Calculated properties

ordered In0.25Al0.75As0.75Sb0.25 (Amm2) | DFT-PBEsol | electron effective mass: 0.07 m_e
NaCaTlSn (F-43m) | PET-OMat-S (machine-learned potential) | compression modulus: 28 GPa
HgPbS2 (P-4m2) | MACE-MPA-0 (machine-learned potential) | enthalpy of formation: -0.2 eV per atom
Ta2CoAl4 (Cm) | DFT-PBEsol | N(E) within ~0.2 eV of EF: 0.533 states/eV per atom | degree of spin polarisation around EF: -4.34 % | maximum spin magnetic moment on a single atom: 0.322 Bohr magnetons
Ba3ZnSe4 (R-3c), +0.8% uniaxial strain along [0001] | SevenNet-0+D3(BJ) (machine-learned potential) | volume per atom: 32 Å3/atom
MnPt4Ni5 (P4/m) | v2-sregTM | calculated E_gap: 0.0 eV
TeAsCl (C2/m) | HSE06+D3 | average nearest-neighbor distance at the 2-coordinate Cl site: 2.750 Å
Rh7Li (Fm-3m) | DFT-PBEsol | N(E) within ~0.2 eV of EF: 1.131 states/eV per atom | GH: 137.7 GPa | VRH Young's modulus: 349.6 GPa | C11: 370.4 GPa | C12: 193.3 GPa | C44: 185.2 GPa
ordered In1.25Al0.75NAs (R3m) | DFT-r2SCAN | mass per unit volume: 5.400 g/cm3 | average nearest-neighbour interatomic distance: 2.258 Å | lattice parameter along the a axis: 3.776 Å | length of lattice vector c: 75.51 Å | average nearest-neighbor distance at the 4-coordinate In site: 2.361 Å
BaSe2Mo2O11 (Cmc2_1), +0.75% biaxial strain in the (010) plane | optB88-vdW | strain energy: 0.366 meV atom⁻¹ | average in-plane stress (tensile positive): 0.768 GPa
Co3IrNi2 (P2/m) | PET-OMat-S (machine-learned potential) | min. optical phonon freq. at Γ (imag. as negative): 98.18 1/cm
V3NbFe2 (P4/mmm) | DFT-PBEsol | lattice parameter along the a axis: 2.924 Å | length of lattice vector c: 8.946 Å | mass per unit volume: 7.759 g/cm3 | average nearest-neighbour interatomic distance: 2.519 Å
PbCd2ZnSe4 (P1) | DFT-HSE06 | volume per atom: 28 Å3/atom
NiPtAu2Ag4 (Pm), -3% biaxial strain in the (001) plane | EAM (force field) | strain energy: 23.53 meV atom⁻¹ | average in-plane stress (tensile positive): -8.500 GPa
BaMoF6 (R-3) | MS-B86bl (remark: doubtful: it includes the strain energy of another functional's geometry) | enthalpy of formation: -2.9 eV per atom
Li2PdBr6 (R-3) | r2SCAN+D3(BJ) | min. optical phonon freq. at Γ (imag. as negative): 58.68 1/cm
Cr4N (Pm-3m) | DFT-r2SCAN (remark: without LO-TO splitting) | highest optical phonon frequency at Γ: 778 1/cm
MgAg2TeSe4 (Imma), Imma order with 46% unlike pairs | WC | N(E) within ~0.4 eV of EF: 0.344 states/eV per atom
V10Os (C2/m) | TM (remark: doubtful: the cell isn't fully relaxed) | volume per atom: 13 Å3/atom
Ag2NiAl3 (P3m1) | MACE-MPA-0 (machine-learned potential) | volume per atom: 16 Å3/atom
MgTi3Ru4 (R-3m), +1% biaxial strain in the (0001) plane | DFT-r2SCAN | N(E) within ~0.2 eV of EF: 0.617 states/eV per atom | strain energy: 2.498 meV atom⁻¹ | average in-plane stress (tensile positive): 2.898 GPa
MgCuZn2O4 (I-42m), on the lattice of MgCdZn2O4 | PBEsol+U | total magnetic moment per atom: 0.1 μ_B/atom
MgGaAlS3Se (Cc) | DFT-r2SCAN (remark: doubtful) | hole effective mass mh* harmonically averaged over directions: 1.028 m_e
Sc3CoAl (P63/mmc) | MACE-MPA-0 (machine-learned potential) | compression modulus: 69 GPa
Ba3Ti2MnO9 (P63/mmc) | PBE+U | lattice parameter along the a axis: 5.734 Å | length of lattice vector c: 13.95 Å; vs observed: a = 5.74, c = 14.1 Å (hexagonal BaTiO3 type)
Fe2NiPt (P4/mmm) | DFT-PBEsol | compression modulus: 216 GPa
TaMoRu3Co3 (P-4m2) | DFT (LDA) | N(E) within ~0.2 eV of EF: 0.947 states/eV per atom
GaSeBr7 (Pc), +2% uniaxial strain along [100] | r2SCAN+D3(BJ) | calculated E_gap: 2.4 eV
BiGaO2S (P4mm) | DFT-r2SCAN (remark: without LO-TO splitting) | highest optical phonon frequency at Γ: 524 1/cm
Rb2ZrI3Br3 (R-3m), at 1 GPa | DFT-HSE06 | lattice parameter along the a axis: 7.883 Å | length of lattice vector c: 38.09 Å | mass per unit volume: 4.290 g/cm3 | average nearest-neighbour interatomic distance: 2.958 Å | shortest Rb–neighbor distance in the first coordination shell: 3.709 Å | longest center-to-vertex distance in the Rb coordination polyhedron: 4.772 Å
CoNiW2P4 (P-3m1), at 1.5 GPa | DFT-PBEsol | N(E) within ~0.2 eV of EF: 0.316 states/eV per atom
CoPt2Ni8 (C2/m), +0.5% biaxial strain in the (010) plane | DFT-PBEsol | total magnetic moment per atom: 0.7 μ_B/atom